Calculated properties

Formula  Space group  Case  Theory  Remark  Result
CuPt5Co4  P4/mmm, No. 123  (001) plane strained biaxially by +3%  PBEsol  -  average DOS within approximately ±0.2 eV of the Fermi level 1.137 states/eV per atom; degree of spin polarisation around EF -65.83 %; maximum spin magnetic moment on a single atom 1.934 μB; orbital moment of the most magnetic element 0.083 μB; strain energy per atom 21.58 meV per atom; ⟨σ∥⟩ (tension positive) 8.113 GPa
Sc2SeO5  Aem2, No. 39  -  r2SCANh  -  theoretical band gap Eg 4.7 eV
AlAuBrI3  P1, No. 1  -  optB88-vdW  -  electron effective mass 0.35 m₀
Bi2SnGaAl  P4/nmm, No. 129  -  r²SCAN  doubtful: it includes the strain energy of another functional's geometry  ΔEf 0.2 eV per atom
OsSe4  C2/m, No. 12  -  r²SCAN  -  theoretical band gap Eg 0.0 eV
HfVSe3Te  Pm  spins ferromagnetic  rev-vdW-DF2  -  magnetic moment 0.2 Bohr magnetons per atom
RbCuAlF6  P312  -  MS-B86bl  -  ΔEf -2.6 eV per atom
ZrTa3C4  Pm-3m  -  LDA  doubtful: it includes the strain energy of another functional's geometry  ΔEf -0.8 eV per atom